First-principles data

1. 6H-SiC [P63mc], +1.8% shear strain between [11-20] and [1-100]: HSE06 calculated E_gap 2.78 eV; vs experiment: unstrained SiC (6H, P63mc): band gap = 3.0 eV (298 K)
2. Al3 Ga1 Se6 [Cm], -1.5% biaxial strain in the (001) plane: HSEsol calculated E_gap 2.71 eV
3. AuIn2 [Fm-3m], +1.5% uniaxial strain along [111]: r2SCAN+SOC calculated E_gap 0.00 eV; vs experiment: unstrained AuIn2 (Fm-3m): band gap = 0 eV (a metal, no gap)
4. CaTa2O6 [P4/mmm], on the lattice of SrTa2O6: HSE06 calculated E_gap 3.48 eV; vs experiment: unstrained CaTa2O6 (phase not stated): band gap = 4.0 eV
5. Co1 Cu1 Ru1 Ta1 [Pmmm]: HISS calculated E_gap 0.00 eV
6. Zr2MnIr2CuAl2 [P-4m2]: HSE06 calculated E_gap 0.00 eV
7. cubic sodium niobium oxide: GW (G₀W₀@PBE) calculated E_gap 2.84 eV; vs experiment: optical gap = 3.29 eV (cubic, powder, polymerised gel synthesis, UV-visible absorption)
8. Al1 Cu4 Sc5 [P4/mmm], +3% uniaxial strain along [100]: r2SCAN calculated E_gap 0.00 eV
9. Ga2 Ni6 Zn1 [C2/m]: HSEsol calculated E_gap 0.00 eV
10. C6H28N6S6Ge2 [P-1], on the lattice of C6H28N6S6Sn2: HSE06 calculated E_gap 3.78 eV
11. Sb4SeS [P-3m1]: r2SCAN calculated E_gap 0.00 eV
12. C₆H₃Cl₂NO₂ [P2₁/m]: DSH calculated E_gap 4.90 eV
13. PdNiSn2 [P4mm], +3% biaxial strain in the (001) plane: r2SCAN calculated E_gap 0.00 eV
14. Ag5 La1 Se4 [C2/m]: HSE12 calculated E_gap 0.88 eV
15. pyrolusite (manganese(IV) oxide), -0.75% biaxial strain in the (001) plane: r2SCAN calculated E_gap 0.41 eV; vs experiment: unstrained MnO2 (β, P42/mnm): band gap = 0.26 eV
16. Mg1 Se2 Zn1 [Cm], Cm order: PBEsol calculated E_gap 1.71 eV
17. In2 Ir2 La1 [I4/mmm]: SOGGA calculated E_gap 0.00 eV
18. Co2 Ni1 Ti1 [P4/mmm]: LDA calculated E_gap 0.00 eV
19. Ge1 S2 Sn4 Te3 [I4/mmm]: HSE06 calculated E_gap 0.00 eV
20. In1 Se1 Sn1 [R-3m]: rev-vdW-DF2 calculated E_gap 0.00 eV
21. Mo3 Se2 Te4 [P-6m2]: HSE06 calculated E_gap 0.64 eV
22. β-krypton(II) fluoride, at 4 GPa: HSE06+D3 calculated E_gap 4.85 eV
23. MnMo7 [P4/mmm]: SCAN calculated E_gap 0.00 eV
24. P8 S1 Se11 [P1]: r2SCAN calculated E_gap 2.00 eV